DFT results

crystal & space group & theory & result & experimental value \\
\hline
SrBi2Ta2O9 & I4/mmm & r2SCAN shifted to the HSE06 gap + SOC & long-wavelength refractive index 2.28; ε_∞ 5.18; refractive index n (λ = 589 nm) 2.36; long-wavelength birefringence 0.067; Δn at 589 nm 0.075; Abbe number 21 & SrBi2Ta2O9 (Cmc21): refractive index 2.25 (film, at 1064 nm), electronic permittivity 5.3 \\
K2BaGeO4 & I-4 & r2SCAN shifted to the HSE06 gap & long-wavelength refractive index 1.66; ε_∞ 2.76; refractive index n (λ = 589 nm) 1.69; long-wavelength birefringence 0.016; Δn at 589 nm 0.015; Abbe number 40 & - \\
TlH5P2O8 & C2/c & r2SCAN shifted to the HSE06 gap & long-wavelength refractive index 1.61; ε_∞ 2.60; refractive index n (λ = 589 nm) 1.63; long-wavelength birefringence 0.047; Δn at 589 nm 0.047; Abbe number 55 & - \\
Cs2EuI2Cl2 & I4/mmm & r2SCAN+rVV10 shifted to the HSE06 gap & long-wavelength refractive index 1.69; ε_∞ 2.85; refractive index n (λ = 589 nm) 1.72; long-wavelength birefringence 0.019; Δn at 589 nm 0.017; Abbe number 28 & - \\
Rb2YP2S7 & C2 & r2SCAN+rVV10 shifted to the HSE06 gap & long-wavelength refractive index 2.15; ε_∞ 4.61; refractive index n (λ = 589 nm) 2.23; long-wavelength birefringence 0.114; Δn at 589 nm 0.135; Abbe number 19 & - \\
Ba2LaGaS5 & P-1 & r2SCAN+rVV10 shifted to the HSE06 gap & long-wavelength refractive index 2.25; ε_∞ 5.05; refractive index n (λ = 589 nm) 2.35; long-wavelength birefringence 0.050; Δn at 589 nm 0.057; Abbe number 17 & - \\
C13H10CuN2O6 & P-1 & r2SCAN+rVV10 shifted to the HSE06 gap & long-wavelength refractive index 1.82; ε_∞ 3.30; refractive index n (λ = 589 nm) 1.87; long-wavelength birefringence 0.435; Δn at 589 nm 0.497; Abbe number 21 & - \\
K2SrPaS4 & P2/m & r2SCAN+rVV10 shifted to the HSE06 gap & long-wavelength refractive index 2.04; ε_∞ 4.16; refractive index n (λ = 589 nm) 2.17; long-wavelength birefringence 0.111; Δn at 589 nm 0.219; threshold energy for direct absorption of 1 per micrometer 2.16 eV & - \\
Pb2(HF2)(PF6)F2 & P-1 & r2SCAN+rVV10 shifted to the HSE06 gap & long-wavelength refractive index 1.62; ε_∞ 2.62; refractive index n (λ = 589 nm) 1.64; long-wavelength birefringence 0.039; Δn at 589 nm 0.040; Abbe number 53 & - \\
Rb3Zn2MnF9 & P-3m1 & r2SCAN+U shifted to the HSE06 gap & long-wavelength refractive index 1.52; ε_∞ 2.31; refractive index n (λ = 589 nm) 1.53; long-wavelength birefringence 0.000; Δn at 589 nm 0.000; Abbe number 82 & - \\
cobalt pyrophosphate & P-1 & r2SCAN+U shifted to the HSE06 gap & long-wavelength refractive index 1.73; ε_∞ 2.98; refractive index n (λ = 589 nm) 1.74; long-wavelength birefringence 0.025; Δn at 589 nm 0.028; Abbe number 59 & - \\
Li4RhHfO6 & C2 & r2SCAN shifted to the HSE06 gap & long-wavelength refractive index 2.31; ε_∞ 5.32; refractive index n (λ = 589 nm) 2.12; long-wavelength birefringence 0.332; Δn at 589 nm 1.129; threshold energy for direct absorption of 1 per micrometer 1.77 eV & - \\
Y3Sc2Al3O12 garnet & - & r2SCAN shifted to the HSE06 gap & long-wavelength refractive index 1.85; ε_∞ 3.43; refractive index n (λ = 589 nm) 1.88; Abbe number 53; threshold energy for direct absorption of 1 per micrometer 6.37 eV; calculated onset energy in excess of the band gap E_g 0.26 eV & refractive index 1.86 (garnet, at 1060 nm) \\
PbSnTe2 & R3m & r2SCAN+rVV10 shifted to the HSE06 gap & long-wavelength refractive index 4.48; ε_∞ 20.1; refractive index n (λ = 589 nm) 5.34; long-wavelength birefringence 0.421; Δn at 589 nm 0.138; threshold energy for direct absorption of 1 per micrometer 1.25 eV & Pb0.50Sn0.50Te (alloy, NaCl type, Fm-3m): electronic permittivity 39.3 (4.5e+20 carriers per cm³, 300 K, p-type, Drude fit, infrared reflectivity) \\
Mg(BC4N4)2·2H2O & I-42d & r2SCAN+rVV10 shifted to the HSE06 gap & long-wavelength refractive index 1.56; ε_∞ 2.43; refractive index n (λ = 589 nm) 1.58; long-wavelength birefringence 0.009; Δn at 589 nm 0.010; Abbe number 52 & - \\
C7H10N6O8 & C2/c & r2SCAN+rVV10 shifted to the HSE06 gap & long-wavelength refractive index 1.68; ε_∞ 2.82; refractive index n (λ = 589 nm) 1.70; long-wavelength birefringence 0.317; Δn at 589 nm 0.337; Abbe number 40 & - \\
Sc2CF2 & P-3m1 & r2SCAN+rVV10 shifted to the HSE06 gap & long-wavelength refractive index 2.55; ε_∞ 6.50; refractive index n (λ = 589 nm) 2.99; long-wavelength birefringence 0.340; Δn at 589 nm 0.734; threshold energy for direct absorption of 1 per micrometer 2.38 eV & - \\
Cu2ZrSe2S & C2/m & r2SCAN shifted to the HSE06 gap & long-wavelength refractive index 3.06; ε_∞ 9.39; refractive index n (λ = 589 nm) 3.54; long-wavelength birefringence 0.175; Δn at 589 nm 0.322; threshold energy for direct absorption of 1 per micrometer 1.44 eV & - \\
NaSb(SO4)2 & C2/m & r2SCAN shifted to the HSE06 gap & long-wavelength refractive index 1.77; ε_∞ 3.13; refractive index n (λ = 589 nm) 1.81; long-wavelength birefringence 0.033; Δn at 589 nm 0.036; Abbe number 28 & - \\
TeSe2O6 & R3 & r2SCAN+rVV10 shifted to the HSE06 gap & long-wavelength refractive index 2.24; ε_∞ 5.00; refractive index n (λ = 589 nm) 2.45; long-wavelength birefringence 0.212; Δn at 589 nm 0.381; threshold energy for direct absorption of 1 per micrometer 2.29 eV & - \\
Nd2MgRuO6 & P21/c & r2SCAN shifted to the HSE06 gap & long-wavelength refractive index 2.32; ε_∞ 5.39; refractive index n (λ = 589 nm) 3.11; long-wavelength birefringence 0.104; Δn at 589 nm 1.652; threshold energy for direct absorption of 1 per micrometer 1.92 eV & - \\
Cs4Pr6OsI13 & C2/m & r2SCAN+rVV10 shifted to the HSE06 gap & long-wavelength refractive index 2.52; ε_∞ 6.35; refractive index n (λ = 589 nm) 2.47; long-wavelength birefringence 0.284; Δn at 589 nm 0.109; threshold energy for direct absorption of 1 per micrometer 0.55 eV & - \\
indium manganite & P21/m & r2SCAN+U shifted to the HSE06 gap & long-wavelength refractive index 2.17; ε_∞ 4.72; refractive index n (λ = 589 nm) 2.27; long-wavelength birefringence 0.336; Δn at 589 nm 0.419; Abbe number 14 & - \\
Y(HSO4)3·H2O & P-1 & r2SCAN shifted to the HSE06 gap & long-wavelength refractive index 1.57; ε_∞ 2.46; refractive index n (λ = 589 nm) 1.58; long-wavelength birefringence 0.041; Δn at 589 nm 0.042; Abbe number 80 & - \\
Ru2As3P & Pm & r2SCAN shifted to the HSE06 gap & long-wavelength refractive index 4.10; ε_∞ 16.8; refractive index n (λ = 589 nm) 4.95; long-wavelength birefringence 0.510; Δn at 589 nm 0.469; threshold energy for direct absorption of 1 per micrometer 1.54 eV & - \\
C14H20N2NiO8S2 & P-1 & r2SCAN+rVV10 shifted to the HSE06 gap & long-wavelength refractive index 1.77; ε_∞ 3.15; refractive index n (λ = 589 nm) 1.82; long-wavelength birefringence 0.385; Δn at 589 nm 0.440; Abbe number 24 & - \\
C5H14N2O7Se2V & P21 & r2SCAN+rVV10 shifted to the HSE06 gap & long-wavelength refractive index 1.70; ε_∞ 2.90; refractive index n (λ = 589 nm) 1.72; long-wavelength birefringence 0.052; Δn at 589 nm 0.054; Abbe number 46 & - \\
PbSnI4 & C2/m & r2SCAN+rVV10 shifted to the HSE06 gap & long-wavelength refractive index 2.55; ε_∞ 6.49; refractive index n (λ = 589 nm) 2.79; long-wavelength birefringence 0.053; Δn at 589 nm 0.080; threshold energy for direct absorption of 1 per micrometer 2.83 eV & - \\
RbHgRhF6 & P312 & r2SCAN shifted to the HSE06 gap & long-wavelength refractive index 1.58; ε_∞ 2.50; refractive index n (λ = 589 nm) 1.61; long-wavelength birefringence 0.102; Δn at 589 nm 0.128; Abbe number 22 & - \\
Ba2LaFe3O9 & P-3m1 & r2SCAN+U shifted to the HSE06 gap & long-wavelength refractive index 3.90; ε_∞ 15.2; refractive index n (λ = 589 nm) 2.02; long-wavelength birefringence 1.110; Δn at 589 nm 0.249; threshold energy for direct absorption of 1 per micrometer 0.67 eV & - \\
La4N2Te3 & Pnma & r2SCAN+rVV10 shifted to the HSE06 gap & long-wavelength refractive index 2.80; ε_∞ 7.82; refractive index n (λ = 589 nm) 3.21; long-wavelength birefringence 0.080; Δn at 589 nm 0.191; threshold energy for direct absorption of 1 per micrometer 1.98 eV & - \\
CsTlBeBr4 & P21/m & r2SCAN shifted to the HSE06 gap + SOC & long-wavelength refractive index 1.91; ε_∞ 3.64; refractive index n (λ = 589 nm) 1.96; long-wavelength birefringence 0.052; Δn at 589 nm 0.064; Abbe number 23 & - \\